Task: estimate the rev-vdW-DF2 result for BH3(ad) on a Ru(10-15) slab preloaded with 1.8 acac ligands per nm² (1.69 nm² cell, acac: acetylacetonate).
Answer: sum of net atomic Bader charges over the adsorbate -0.34 e, change in work function due to adsorption -0.01 eV and highest adsorbate normal-mode frequency (harmonic approximation) 2041 cm^-1

Q: What does r²SCAN+rVV10 give for WOCl4 adsorbed on bare Rh(111) (coverage 1.01 per nm², intact) (remark: partly dissociated, with a bond stretched by over 18%; at best metastable, as a reacted form is lower in r2SCAN+rVV10)?
A: The adsorbate charge state from Bader charge analysis (net charge, electron gain negative) is -0.67 e and the adsorbate-induced work function change is 0.28 eV.

Task: estimate the rev-vdW-DF2 result for CF3CO(ads) on N-precovered Ir(111) with an N areal density of 3.9 × 10^14 cm⁻² (A = 1.03 nm²).
Answer: sum of net atomic Bader charges over the adsorbate -0.33 e, change in work function due to adsorption 0.15 eV and highest adsorbate normal-mode frequency (harmonic approximation) 1409 cm^-1